Simulation summary

* K$_8$Se$_4$Te$_2$Zn (I$\bar{4}$): r²SCAN with independent particles and HSE06's gap, where absorption reaches 1 per μm (remark: by direct transitions alone, 1.07 eV above the indirect gap) photon energy at which absorption reaches 1 per μm 1.94 eV
* ordered In$_{1.5}$Ga$_{0.5}$O$_3$ (R3): DFT-HSE06 net moment 0.00 μB/atom
* MgCdZn2Te4 (I-42m), carriers: both: DFT-HSE06 electron mass in HSE06, in the lightest direction 0.14 mₑ, electron mass in HSE06, in the heaviest direction 0.15 mₑ, assured density-of-states mass of the electrons in HSE06 0.14 mₑ, complexity factor of the electrons in HSE06 0.9, assured complexity factor of the electrons in HSE06 0.9, least vertical distance from the electrons' band to the next, near its edge, in HSE06 0.96 eV
* BaNbF7 (P21/m): DFT-HSE06 calculated least direct gap 7.02 eV
* CoInRuZr (F$\bar{4}$3m): r²SCAN+rVV10 energy of formation -0.36 eV/atom
* AlO$_6$V$_2$Zr (R3): DFT-r2SCAN net moment 0.00 μB/atom
* Sc2In2Te3Se (R3m): DFT-r2SCAN (remark: with spin-orbit coupling) energy above competing phases 61 meV/atom
* H$_4$MgZr (R3m): DFT-r2SCAN net moment 0.00 μB/atom
* Al$_4$Ge$_3$O$_{12}$ (C2/m), (20$\bar{1}$) slab: DFT-r2SCAN surface energy 1.28 J/m2
* MgBeGeO4 (Pnma): DFT-HSE06 calculated least direct gap 6.18 eV, calculated band gap with spin-orbit coupling 6.18 eV, density 4.39 g/cm³, energy above competing phases 21 meV/atom
* As$_4$CdGa$_3$Li (P$\bar{4}$3m): r²SCAN+rVV10 shear modulus 36 GPa, Young's modulus 91 GPa
* LaLuSc$_2$Te$_6$ (Cmc2$_1$): DFT-HSE06 calculated least direct gap 1.87 eV, density 5.61 g/cm³, energy above competing phases 18 meV/atom
* TlNbI6 (R3), (10-11) surface: r²SCAN+rVV10 surface energy 0.17 J/m2
* Cd$_3$STe$_2$ (Cmc2$_1$): DFT-r2SCAN net moment 0.00 μB/atom
* Mg4VO5 (I4/mmm): r²SCAN+U calculated band gap 1.84 eV
* BiVO$_4$ (bismuth vanadate) (I$\bar{4}$2m): DFT-r2SCAN energy of formation -2.03 eV/atom
* Ti2Pt9Sn (P4/mmm): DFT-PBEsol volume 15.2 Å³/atom
* Sn$_4$SrTe$_5$ (I4), temperature: 600, bands: hse06, carriers: holes, doping: 19: AMSET without the carriers' screening of phonons (r²SCAN's bands fitted to HSE06's, with spin-orbit coupling) mobility of holes at 600 K by AMSET 68 cm²/(V s), mobility of holes at 600 K by AMSET along the second-best axis 67 cm²/(V s), share of polar phonons in the pure crystal's scattering of holes at 600 K 93 %, rate at which polar phonons scatter holes in the pure crystal at 600 K 89.8 per ps, mobility with 10¹⁹ holes per cm³ at 600 K by AMSET 66 cm²/(V s), conductivity with 10¹⁹ holes per cm³ at 600 K by AMSET 106 S/cm
* B$_2$BaOs$_2$ (I4/mmm), (001) slab: DFT-r2SCAN work function 1.97 eV
* α-bismuth tetratitanate: r²SCAN+U shear modulus 68 GPa, Young's modulus 173 GPa
* Cu$_3$Li$_2$Na$_3$O$_{12}$Ti$_4$ (C2/m): r²SCAN+U (remark: without LO-TO splitting) top optical phonon 746 cm-1
* S$_2$SnTa (P6$_3$/mmc): r²SCAN+rVV10 net moment 0.00 μB/atom
* ordered Nb$_3$Sn$_{0.25}$Ge$_{0.75}$ (Fm$\bar{3}$): DFT (LDA) volume 16.7 Å³/atom
* AgS$_2$Ti (P6$_3$/mmc): DFT-r2SCAN net moment 0.00 μB/atom
* O$_6$Ta$_3$Y (P$\bar{6}$2m): DFT-r2SCAN net moment 0.00 μB/atom
* NaBO$_2$ (sodium metaborate) (R$\bar{3}$c): DFT-HSE06 calculated least direct gap 4.86 eV
* AuBiCaPb$_2$S$_5$ (Cm): rev-vdW-DF2 energy of formation -0.77 eV/atom
* ZnNiMnF6 (P42nm): r²SCAN+U largest atomic moment 4.25 μB, magnetisation 0.33 T, lead of parallel spins over the best other order -13 meV per magnetic atom
* AlAsIrO$_3$Sr$_2$ (P4/nmm): DFT-r2SCAN energy of formation -2.42 eV/atom
* BaFLa$_2$N$_4$Nb (I4/mcm): DFT-r2SCAN net moment 0.00 μB/atom
* AlAs$_2$GaSi$_4$ (P6$_3$mc): r²SCAN+rVV10 volume 21.3 Å³/atom
* BIr$_3$Lu (Pm$\bar{3}$m), gap: HSE06, wavelength: 365, period: 100, width: 30, height: 150: Meep, on r²SCAN wire-grid extinction ratio at 365 nm 34.2 dB, wire-grid transmittance at 365 nm 65 %